First-principles data

reaction GeH3(NiPr2)(g) → GeH3(g) + NiPr2(g) by ωB97M-V//ωB97X-D3(BJ) (remark: not checked against measurements) -> BDE(0 K) 2.91 eV
the gas-phase dissociation MoOCl(OtBu) → MoOCl + OtBu by r2SCAN-D4//ωB97X-D3(BJ) (remark: not checked against measurements) -> BDE(0 K) 4.18 eV
the gas-phase dissociation Mo(NtBu)2Br → Mo(NtBu)2 + Br by PBE0-D3(BJ)//ωB97X-D3(BJ) (remark: not checked against measurements; a ground state's spin is unsure) -> BDE(0 K) 4.17 eV
gas-phase dissociation Ni(C2Me2)(CO)2 → Ni(C2Me2)(CO) + CO, C2Me2: 2-butyne by B2GP-PLYP-D3(BJ)//ωB97X-D3(BJ) (remark: not checked against measurements) -> BDE(0 K) 1.83 eV